Simulation summary

Task: estimate the LDA+U result for the Co₃LiNa₂O₆ (100) surface in C2/m (thickness t = 6.3 Å).
Answer: calculated smallest direct gap 1.332 eV

Task: estimate the r2SCAN result for the Na₆O₅Pb (100) surface in I4mm (thickness t = 11.7 Å).
Answer: calculated smallest direct gap 0.299 eV